{"compound": "HF adsorbed on Al/Cu-terminated θ-CuAl2(101)", "method": "detailed balance with unit sticking on RPBE//rev-vdW-DF2", "remark": "the same calculation in rev-vdW-DF2 missed its lab check on binding energies", "desorption rate constant at 200 °C, log10(k/s⁻¹)": 13.7, "desorption rate constant at 300 °C, log10(k/s⁻¹)": 13.7, "desorption rate constant at 400 °C, log10(k/s⁻¹)": 13.7}